Computed values

- AgAuCa (Imma), on the lattice of CaRhAg: DFT (PBEsol) ρ(300 K) 14 micro-ohm cm
- Pt3CuMo4 (Amm2): DFT (PBEsol) ρ(300 K) 30 micro-ohm cm
- Pt2LaSrP2 (P-3m1): r2SCAN meta-GGA ρ(300 K) 21 micro-ohm cm
- CuBaGe3 (I4mm): DFT (PBEsol) ρ(300 K) 13 micro-ohm cm